Simulation summary

According to r2SCAN meta-GGA, MnZn2As2 (manganese zinc arsenide) (#164) has a ρ of 5.99 g/cm³, a cohesive energy of the solid of 2.63 eV per atom and a density of states at the Fermi energy of 0.018 per eV per atom.
At the r2SCAN+rVV10 level, Sb2F5 (#58) shows an enthalpy of formation of -2.3 eV per atom.
At the r2SCAN+U level, Cu3MnScHfO6 (#182) shows an enthalpy of formation of -2.3 eV per atom.
According to r2SCAN+U, ZnNi3O4 (Pm-3m) has a largest atomic magnetic moment of 1.66 μB, a Js of 0.00 T and an energetic preference for ferromagnetism over the lowest-lying alternative ordering of -111 meV per magnetic atom.
According to r2SCAN meta-GGA, Co2RhSi (cobalt rhodium silicide) (#62) has a magnetization M of 0.8 Bohr magnetons per atom.
According to DD-r2SCANH with spin-orbit coupling, Sr2Sc2B4O11 (P-1) has a bandgap difference (lowest direct − fundamental, DD-r2SCANH) of 0.00 eV.
According to r2SCAN+DMFT at 600 K, paramagnetic, Sr7LaGe2V6O24 (#166) (double counting: following, bands: r2scan, kelvin: 600) has a computed paramagnetic-phase band gap from dynamical mean-field theory of 0.0 eV, a maximum persistent local magnetic moment along one axis in the paramagnetic state (DMFT) of 0.72 μB and a largest DMFT instantaneous on-site magnetic moment (z component) of 1.62 μB.
At the r2SCAN+rVV10 level, Cu2CTe3 (#152) shows a magnetization M of 0.0 Bohr magnetons per atom.
According to a photovoltaic cell's simulation (drift-diffusion, with HSE06's gap and AMSET on r2SCAN's bands), Zn4SbAsI2 (#82) (light: lamp, lifetime: 1, gap: HSE06, bands: semilocal) has a power conversion efficiency under lamp illumination of 27.0 %, an open-circuit voltage under lamp illumination of 0.93 V, a short-circuit current per unit incident power under lamp illumination of 373 mA/W and a PV cell fill factor in lamplight of 78 %.
According to r2SCAN meta-GGA, KNaTiF6 (potassium sodium titanium fluoride) (#14) has an atomic volume of 15 A^3/atom.
At the r2SCAN+U level, VSb2O6 (#162) shows an enthalpy of formation of -1.8 eV per atom.
At the r2SCAN+U level, normal spinel ZnFe2O4 shows a magnetization M of 0.0 Bohr magnetons per atom.
According to r2SCAN meta-GGA, AgScMoO5 (silver scandium molybdenum oxide) (#66) has a ρ of 4.05 g/cm³, a decomposition energy (negative if stable) of 45 meV per atom and a cohesive energy of the solid of 5.63 eV per atom.
At the SCAN level, BaCu2O4 (barium copper oxide) (#65) shows a ρ of 5.01 g/cm³.
According to r2SCAN+rVV10, FeScGeSe5 (#11) has a ρ of 4.65 g/cm³, a decomposition energy (negative if stable) of 55 meV per atom and a cohesive energy of the solid of 4.13 eV per atom.
According to r2SCAN meta-GGA, LaNb2O6 (C2/m) has a ρ of 5.45 g/cm³, a decomposition energy (negative if stable) of 70 meV per atom, a cohesive energy of the solid of 6.90 eV per atom and a density of states at the Fermi energy of 0.08 per eV per atom.
At the r2SCAN meta-GGA level, Li3Y3SnF16 (lithium yttrium tin fluoride) (#81) shows a bulk modulus of 79 GPa.
At the r2SCAN meta-GGA level, the Sc2SbSe (001) surface (#59) shows a surface energy per unit area of 0.8 J m-2.
According to r2SCAN meta-GGA, the Ta-V compound Ta3V (#65) has a ρ of 14.37 g/cm³, a decomposition energy (negative if stable) of 40 meV per atom, a cohesive energy of the solid of 7.15 eV per atom and a density of states at the Fermi energy of 0.79 per eV per atom.
At the r2SCAN+rVV10 level, CuRu2OI6 (#2) shows an enthalpy of formation of -0.3 eV per atom.
At the r2SCAN+U level, the NiTeO4 (001) surface (#14) shows a surface energy per unit area of 1.1 J m-2.
At the HSE06 hybrid DFT level, FrRbKAs (francium rubidium potassium arsenide) (#216) shows a computed minimum vertical gap between the valence and conduction bands of 1.08 eV.
According to r2SCAN meta-GGA, V2FeB2 (vanadium iron boride) (#127) has an enthalpy of formation of -0.7 eV per atom.
At the r2SCAN+rVV10 level, Ba2Zr3S8 (barium zirconium sulfide) (#12) shows an enthalpy of formation of -2.0 eV per atom.